{"formula": "α-quartz SiO₂", "sg": "P3₂21, #154", "case": "Ge–Na defect pair (Ge_Si–Naᵢ), charge state +1", "xc": "r2SCAN meta-GGA", "Q_O (Bader, single atom at r = 1.3 Å from the defect centre) [e]": -1.48, "Q_O (Bader, single atom at r = 2.1 Å from the defect centre) [e]": -1.46, "Q_O (Bader, single atom at r = 2.2 Å from the defect centre) [e]": -1.45, "Q_Si (Bader, single atom at r = 2.6 Å from the defect centre) [e]": 3.25, "Q_O (Bader, single atom at r = 2.6 Å from the defect centre) [e]": -1.64, "mean QTAIM charge q(O) of 2 atoms 2.9 Å from the centre of the defect [e]": -1.64}